DFT results

Task: estimate the r²SCAN+U+rVV10 result for VLi4Br6F (Cm).
Answer: net spin moment 0.0 μ_B/atom

Q: What does r²SCAN+rVV10 give for NiMnFeTe3 (P21/m)?
A: The net spin moment is 0.0 μ_B/atom.

Task: estimate the r²SCAN+U+rVV10 result for Mn(NH3)2I2 (C2/m).
Answer: net spin moment 0.0 μ_B/atom

Task: estimate the DFT (r2SCAN) result for Zr6FeSn2 intermetallic (P-62m).
Answer: net spin moment 0.0 μ_B/atom

Task: estimate the r²SCAN+U result for the thallium cadmium molybdenum fluoride Tl2CdMoF6 (Fm-3m).
Answer: net spin moment 0.3 μ_B/atom

Task: estimate the r²SCAN+U result for VSb3(PO4)6 (P1).
Answer: net spin moment 0.1 μ_B/atom

Q: What does r²SCAN+U give for the lanthanum plutonium oxide La3PuO7 (Cmcm)?
A: The net spin moment is 0.3 μ_B/atom.

Q: What does DFT (r2SCAN) give for the tantalum manganese boride TaMnB4 (P6/mmm)?
A: The net spin moment is 0.5 μ_B/atom.

Q: What does DFT (r2SCAN) give for the vanadium gallium nitride V3GaN (Cmcm)?
A: The net spin moment is 0.0 μ_B/atom.

Q: What does DFT (r2SCAN) give for Rh4IrCu (C2/m)?
A: The net spin moment is 0.3 μ_B/atom.

Q: What does DFT (r2SCAN) give for MnCo3Al4 intermetallic (P4/mmm)?
A: The net spin moment is 0.2 μ_B/atom.

Task: estimate the DFT (r2SCAN) result for LaYIn2 intermetallic (Pmmm).
Answer: net spin moment 0.0 μ_B/atom

Q: What does r²SCAN+U give for the cesium manganese indium fluoride Cs2Mn3InF12 (R-3m)?
A: The net spin moment is 0.0 μ_B/atom.

Task: estimate the r²SCAN+rVV10 result for the yttrium manganese selenide Y4MnSe7 (Cm).
Answer: net spin moment 0.0 μ_B/atom

Q: What does r²SCAN+U give for the strontium bismuth plutonium oxide Sr2BiPuO6 (C2/m)?
A: The net spin moment is 0.0 μ_B/atom.

Task: estimate the r²SCAN+rVV10 result for the rubidium plutonium vanadium sulfide Rb3Pu3VS8 (R-3m).
Answer: net spin moment 1.1 μ_B/atom

Q: What does DFT (r2SCAN) give for ScZrFeCo intermetallic (F-43m)?
A: The net spin moment is 0.0 μ_B/atom.

Task: estimate the DFT (r2SCAN) result for the copper manganese tin selenide CuMnSn2Se5 (Cmc21).
Answer: net spin moment 0.3 μ_B/atom

Task: estimate the DFT (r2SCAN) result for Y5Si4 (P41212).
Answer: net spin moment 0.1 μ_B/atom

Q: What does r²SCAN+U+rVV10 give for the thallium tin vanadium chloride TlSn2VCl8 (P-1)?
A: The net spin moment is 0.2 μ_B/atom.

Q: What does r²SCAN+rVV10 give for the barium cobalt antimonide BaCoSb2 (Cmcm)?
A: The net spin moment is 0.0 μ_B/atom.

Task: estimate the DFT (r2SCAN) result for LaTa2Fe3 intermetallic (P4/mmm).
Answer: net spin moment 0.3 μ_B/atom

Q: What does DFT (r2SCAN) give for the cesium rubidium silver fluoride Cs2RbAgF6 (Fm-3m)?
A: The net spin moment is 0.0 μ_B/atom.

Q: What does DFT (r2SCAN) give for MnIr3Zn2 intermetallic (Cmmm)?
A: The net spin moment is 0.0 μ_B/atom.